Computed values

According to r2SCAN+rVV10, monoclinic C₁₄H₁₂BClN₂O₂ (C2/m) has a formation energy of -0.23 eV atom⁻¹.
At the r2SCAN meta-GGA level, orthorhombic Cu1 La1 S3 Sn1 (Pnma) shows a formation energy of -1.24 eV atom⁻¹.
At the r2SCAN meta-GGA level, tetragonal Fe1 Pd2 Pt1 (P4/mmm) shows a formation energy of -0.14 eV atom⁻¹.
At the r2SCAN meta-GGA level, tetragonal Ac1 Be1 Ga1 O4 (I-4) shows a formation energy of -2.89 eV atom⁻¹.
At the r2SCAN meta-GGA level, Sc3Mg2Ir (Cmmm) shows a formation energy of -0.44 eV atom⁻¹.
According to r2SCAN meta-GGA, monoclinic Ag2 F1 O3 V1 (P2₁/c) has a formation energy of -1.68 eV atom⁻¹.
At the r2SCAN+rVV10 level, rhombohedral Cs4 H5 Rb1 (R-3m) shows a formation energy of -0.29 eV atom⁻¹.
At the r2SCAN meta-GGA level, YHgIn2 (P4/mmm) shows a formation energy of -0.50 eV atom⁻¹.
According to r2SCAN meta-GGA, Sr2Ir4SnAs3 (P-4m2) has a formation energy of -0.59 eV atom⁻¹.
At the r2SCAN+rVV10 level, monoclinic C₁₃H₈N₄S₄ (C2/c) shows a formation energy of 0.19 eV atom⁻¹.
At the r2SCAN meta-GGA level, orthorhombic Ca1 Ga1 Ir2 Y1 (Imm2) shows a formation energy of -0.79 eV atom⁻¹.
According to r2SCAN+rVV10, monoclinic NiH₄I₂O₁₀·6H₂O (P2₁/c) has a formation energy of -0.86 eV atom⁻¹.
At the r2SCAN meta-GGA level, BaMgSn (P4/nmm) shows a formation energy of -0.70 eV atom⁻¹.
According to r2SCAN meta-GGA, tetragonal Cu1 In1 Nb1 (I4mm) has a formation energy of -0.01 eV atom⁻¹.
At the r2SCAN meta-GGA level, hexagonal Ir19 Si12 Y5 (P-62m) shows a formation energy of -1.04 eV atom⁻¹.
According to r2SCAN meta-GGA, Pr3Sb5O12 (I-43m) has a formation energy of -2.32 eV atom⁻¹.